Simulation summary

formula  symmetry  system  method  remark  result
the reaction (Cp)* → cyclo[CCHCHCHCH]* + H* on Si-terminated Mo5Si3(110)  -  -  r2SCAN+rVV10//rev-vdW-DF2  not checked against measurements  reaction energy (each species adsorbed separately) -0.43 eV
α-cristobalite SiO2(101) slab carrying 4.9 OCH3 per nm² of surface  -  surface C atom (bonded to 3 H, and to O of the adsorbate; 0.7 Å above the adsorbate-free surface's top heavy atom) beside reacted H2O (split into CH4O (with CH3 from the slab, with no bond to the surface) and H (on O)), 0.61 nm⁻² coverage  r2SCAN ΔSCF on r2SCAN+rVV10 geometries  its lab check passed, but had no case like this; other products may be lower  core-level C 1s binding energy (from the vacuum level of the adsorbate-free surface, calibrated to one measured line) 291.26 eV
H-saturated Si(100)-2×1 (two H per dimer, one on each Si)  -  reaction Si-H* + Al(NMe2)3 → Si-Al(NMe2)2* + HNMe2 (ligand exchange on a hydrogen-ended surface), simulation box cross-sectional area: 1.18 nm2  HSE06-D3(BJ)//r2SCAN+rVV10  not checked against measurements  activation barrier (from the adsorbed state) 0.70 eV; transition-state energy (relative to the separated reactants) -0.05 eV; reverse barrier (from the adsorbed products) 1.56 eV; overall barrier (largest rise from any state to a later one, desorption included) 1.39 eV
titanium interstitial in amorphous LaAlO3  -  +4 charge state, Fermi level at the middle of the gap, averaged over supercells using the most stable site in each  DD-PBE0 on r2SCAN geometries  not checked against measurements; a learned potential made the glass  solution energy (against a free Ti atom) -8.47 eV
hexagonal gallium(III) nitride  -  Ir_Ga center, global-minimum configuration found for each charge state  DD-r2SCAN  not checked against measurements  lowest principal value of the elastic dipole (positive if it expands the crystal) (charge +1, Fermi level at the valence band top) -0.3 eV; middle principal value of the elastic dipole (positive if it expands the crystal) (charge +1, Fermi level at the valence band top) 4.9 eV; highest principal value of the elastic dipole (positive if it expands the crystal) (charge +1, Fermi level at the valence band top) 11.6 eV
CH3NC(CH2)NCH2 on η2-CuAl(001) with mixed Al/Cu termination (cell axes ordered b < c < a)  -  -  rev-vdW-DF2  -  shortest bond from adsorbate C to surface Al 2.05 Å; shortest bond from adsorbate N to surface Al 1.86 Å; shortest bond from adsorbate C to surface Cu 2.16 Å; longest C-N bond length within the adsorbate 1.47 Å; C-C bond length within the adsorbate 1.44 Å
gallium zinc oxide (amorphous, 2 Ga per 1 Zn)  -  O atom (bonded to 3 Ga; 2.71 Å from the defect) at an O vacancy with one H 2.3 Å away (charge -1; as H on metal; the missing O was bonded to 2 Ga and 1 Zn; the metals nearest to the vacant site are Zn at 1.2 Å, Ga at 1.7 Å, Ga at 2.5 Å, Ga at 3.0 Å and Ga at 3.1 Å)  DFT (r2SCAN)  such values missed their lab check; a learned potential made the glass; metals trap two of the electrons  quadrupole coupling C_Q of ¹⁷O 6.02 MHz; field-gradient asymmetry η 0.65
clean In2O3(111) surface of the bixbyite phase  -  ligand transfer O* + PCl3 → O-PCl2* + Cl*, which hands Cl to a top In atom (originally bonded to 5 O), periodic surface cell, 1.78 nm² in area  transition-state theory on HSE06-D3(BJ)//r2SCAN+rVV10  not checked against measurements; a barrierless path may exist; the barrier may be largely the molecule's release from another site; the ligand ends on another atom  log10 of the rate of crossing the barrier in s⁻¹ (from the gas at 1 Torr, per free site, 150 °C) 1.7; log10 of the rate of crossing the barrier in s⁻¹ (from the gas at 1 Torr, per free site, 250 °C) 1.6; log10 of the rate of crossing the barrier in s⁻¹ (from the gas at 1 Torr, per free site, 350 °C) 1.7; log10 of the rate constant of crossing the barrier in s⁻¹ (from the adsorbed state, 150 °C) 2.8; log10 of the rate constant of crossing the barrier in s⁻¹ (from the adsorbed state, 250 °C) 4.7; log10 of the rate constant of crossing the barrier in s⁻¹ (from the adsorbed state, 350 °C) 6.0
one tungsten atom incorporated on the aluminum sublattice in the outermost plane of the aluminum-terminated (100) face of NiAl  -  -  r2SCAN+rVV10 on rescaled rev-vdW-DF2 geometries  the same calculation in rev-vdW-DF2 missed its lab check on pure metals  segregation energy (from the like site 5.7 Å deep, negative if this site is favored) 0.20 eV
amorphous InGaZnO4 with 6.9 OH per nm²  -  reaction O-H* + HfCp(NMe2)3 → O-Hf(C5H5)(NMe2)2* + HNMe2 (first ligand exchange), 1.16 nm² cell  r2SCAN+rVV10  one patch of a glass that a learned potential made  length of the new Hf-O bond in the product 1.93 Å
O interstitial near the SiO2/Si(001) interface (model 2)  -  1.5 Å into the Si from interface 1, bonded to 2 Si at charge 0  DFT (r2SCAN)  one site in one model; shallow levels aren't counted  stable charge across the gap of Si 0.00 e
ordered In0.25Al0.75P  P-43m  Pb_Al center, ordered compound, μi set to the pure elements  hybrid DFT (HSE06)  not checked against measurements  formation energy with Fermi level in mid gap 2.34 eV; most stable charge with Fermi level in mid gap 1 e; formation energy with Fermi level at valence band top (charge +1) 1.14 eV; formation energy with Fermi level at valence band top (charge 0) 2.84 eV; formation energy with Fermi level at valence band top (charge -1) 4.96 eV